DFT results

According to r2SCAN, the (110) surface of Ti-Ta-Mo-Rh compound TiTaMoRh (space group No. 216) (slab thickness = 8.8 Å) has a surface energy σ of 2.71 J m⁻². At the HSE06 level, the (110) surface of SnTe3 (tin telluride) (space group No. 123) (slab thickness = 9.4 Å) (remark: doubtful: it includes the strain energy of another functional's geometry) shows a surface energy σ of 0.12 J m⁻². At the PBEsol level, the (11-20) surface of kotulskite (palladium monotelluride) (space group No. 194) (slab thickness = 8.3 Å) shows a surface energy σ of 0.62 J m⁻². At the PBEsol level, the (110) surface of Sn3GeSe4 (space group No. 13) (slab thickness = 10.5 Å) shows a surface energy σ of 0.28 J m⁻². According to r2SCAN+D3(BJ), the (001) surface of cubic V4GaSe8 (slab thickness = 15.1 Å) (remark: doubtful: it includes the strain energy of another functional's geometry) has a surface energy σ of 0.51 J m⁻². At the PBEsol level, the (101) surface of MgSc5Ni4 (space group P4/mmm) (12.4 Å film) shows a surface energy σ of 1.77 J m⁻². At the r2SCAN+D4 level, the (100) surface of Cd2ZnS2Te (space group Imm2) (8.3 Å film) shows a surface energy σ of 0.41 J m⁻². At the PBEsol level, the (110) surface of RbCl2F (space group No. 123) (slab thickness = 11.2 Å) shows a surface energy σ of 0.08 J m⁻². According to MS-PBEl, the (10-10) surface of LiTl2TiCl6 (lithium thallium titanium chloride) (space group No. 164) (slab thickness = 17.8 Å) (remark: doubtful: it includes the strain energy of another functional's geometry) has a surface energy σ of 0.03 J m⁻². According to r2SCAN, the (010) surface of Ba2Bi2O2Te3 (space group No. 12) (slab thickness = 8.7 Å) has a surface energy σ of 0.46 J m⁻². At the r2SCAN+SOC level, the (100) surface of La2SnSe5 (space group Pbam) (8.1 Å film) (remark: doubtful: it includes the strain energy of another functional's geometry) shows a surface energy σ of 0.33 J m⁻². According to PBEsol, the (311) surface of L12 Pt3In (slab thickness = 4.8 Å) has a surface energy σ of 1.82 J m⁻². At the LDA level, the (101) surface of Rb2PdI6 (space group I4/m) (6.3 Å film) (remark: doubtful: it includes the strain energy of another functional's geometry) shows a surface energy σ of 0.15 J m⁻². At the MS0 level, the (100) surface of Cs2NiH4 (cesium nickel hydride) (space group No. 139) (slab thickness = 6.1 Å) (remark: doubtful: it includes the strain energy of another functional's geometry) shows a surface energy σ of 0.19 J m⁻². According to HSE06, the (11-20) surface of Li4SrAs2 (lithium strontium arsenide) (space group No. 166) (slab thickness = 10.9 Å) has a surface energy σ of 0.83 J m⁻². According to r2SCAN, the (100) surface of CsNa2H3 (cesium sodium hydride) (space group No. 71) (slab thickness = 8.2 Å) has a surface energy σ of 0.29 J m⁻².